Al-site Ti at the commensurate RuAl(110)/TiN(111) heterointerface, N-terminated on the TiN side, preferred site, area per solute 1.64 nm², surface cell ratio 13:21, relative rotation 11.3°, residual TiN strain 1.7% / -1.2%; r2SCAN meta-GGA (remark: an idealized interface, with no sites tried inside the TiN); closest Ti-N separation at the solute atom 2.07 angstrom; closest Ti-Ru separation at the solute atom 2.55 angstrom; net atomic charge of the Ti solute (Bader) 1.64 e; V_Voronoi of the Ti solute 11.9 Å^3